First-principles data

* H_i close to the Si(111)–Si3N4 boundary, z = 0.6 Å into a-Si3N4 (z = 0 at interface 1), nearest bonded atoms 1 N at q = +1 and 1 Si at q = -1: DFT-HSE06 (remark: one site in one model; a metastable level; its rebonding leaves an atom further out short of a bond; this method missed its lab check; includes rebonding) defect level for the vertical transition from charge 0 to -1, measured from the silicon valence band edge 0.77 eV, relaxation energy after the vertical transition from charge 0 to -1 0.52 eV, total mass-weighted displacement, 0/-1 5.6 amu^½ Å
* substitutional Hf on the Si site near the Si(001) surface covered with HfO2, 1.3 Å into the Si from interface 2, the lower (001) face of Si against HfO2, at a site bonded to 4 Si: DFT-HSE06 (remark: one site in one model; one charge is only metastable; includes a wider rearrangement of the stack; includes rebonding) defect level for the vertical transition from charge -1 to 0, measured from the silicon valence band edge 0.28 eV, relaxation energy after the vertical transition from charge -1 to 0 0.88 eV, total mass-weighted displacement, 0/-1 12.1 amu^½ Å